Computed values

Task: estimate the r2SCAN+rVV10 result for (cyclopentadienyl)tris(dimethylamido)hafnium adsorbed on a full inhibitor layer of trimethoxy(phenyl)silane (bound by SiPh(OMe)3 → SiC9H13O3* + ½ H2; 1.3 per nm²), less one molecule per cell, on clean W(110) (1.48 nm² cell).
Answer: shortest distance from the molecule's Hf to the surface's W 3.13 angstrom, shortest distance from the molecule's N to the surface's W 2.27 angstrom, vertical distance of the precursor's Hf above the undisturbed layer's highest heavy atom -2.5 angstrom and net Bader charge of the adsorbed molecule -0.33 e